First-principles data

Task: estimate the DFT-PBEsol result for a neutral S interstitial in LiSbS3 (R3c) (30-atom cell, from the pure elements).
Answer: defect formation enthalpy ΔHf 0.0 eV

Task: estimate the B3LYP result for a neutral antimony vacancy in ordered In0.5Ga0.5As0.5Sb0.5 (R3m, rhombohedral) (28-atom supercell).
Answer: calculated largest gap near EF 0.617 eV, calculated gap between the highest occupied and lowest unoccupied levels 0.491 eV and highest spin moment of any atom 0.050 μ_B

Task: estimate the DFT (LDA) result for Al2GaIn3Se6 (Cm, monoclinic) (remark: doubtful: it includes the strain energy of another functional's geometry).
Answer: ΔE_mix vs. Cm InGaSe2 and Cm InAlSe2 -8.307 meV per atom

Q: What does PET-OMat-S (machine-learned potential) give for a neutral In interstitial in In3P2Sb (P2) (24-atom cell, from the pure elements)?
A: The defect formation enthalpy ΔHf is 2.0 eV.